Simulation summary

At the HSE06-D3(BJ)//r²SCAN+rVV10 level, the reaction MoOF4 → MoOF3* + F* on Cu2O(100) with 5.6 bridging OH per nm² (a model of copper's native oxide) (1.43 nm² cell) (remark: r2SCAN+rVV10 missed its lab check on barriers; a lower path may exist; an electron probably moves on adsorption) shows a reaction barrier from the adsorbed state of 1.04 eV. According to RPBE//r²SCAN+rVV10, the reaction SiMe3(NEt2) → C7H18NSi* + H* (by C-H scission, on the surface's metal atoms; SiMe3(NEt2) = (diethylamino)trimethylsilane) on TiN (100), bare (1.16 nm² supercell) (remark: r2SCAN+rVV10 missed its lab check on barriers) has a reaction barrier from the adsorbed state of 1.80 eV and a transition-state level, with the zero of energy at the separated reactants of 2.68 eV. According to rev-vdW-DF2//r²SCAN+rVV10, the reaction O-H* + SiMe3(NMe2) + MeNH2 → O-SiMe3* + HNMe2 + MeNH2 (first ligand exchange) on hydroxylated α-cristobalite SiO₂(101) with 4.9 single silanols per nm² (1.63 nm² surface cell) (remark: r2SCAN+rVV10 missed its lab check on barriers; a higher saddle may lie on the way; a lower path may exist) has an energy barrier measured from the adsorbed state of 1.11 eV, a ΔE‡ measured from the infinitely separated reactants of -0.61 eV and a reverse reaction barrier relative to the adsorbed product state of 0.75 eV. At the RPBE//r²SCAN+rVV10 level, the reaction SiMe3(NEt2) → SiMe3* + NEt2* (SiMe3(NEt2) = (diethylamino)trimethylsilane) on bare Mo(110) (1.12 nm² cell) (remark: r2SCAN+rVV10 missed its lab check on barriers) shows a reaction barrier from the adsorbed state of 1.09 eV and a transition-state level, with the zero of energy at the separated reactants of 2.04 eV.